Calculated properties

tantalum mononitride (TaN) [P6̄m2, no. 187], WC-type structure, in shear on (10-10) along [0001], other stresses relaxed
functional: r2SCAN meta-GGA
length of the most stretched Ta–N bond at 0% shear strain: 2.226 Å
length of the most stretched Ta–N bond at 1.4% shear strain: 2.241 Å
length of the most stretched Ta–N bond at 3.5% shear strain: 2.268 Å
length of the most stretched Ta–N bond at 7% shear strain: 2.321 Å
length of the most stretched Ta–N bond at 10.5% shear strain: 2.390 Å
length of the most stretched Ta–N bond at 12.2% shear strain: 2.434 Å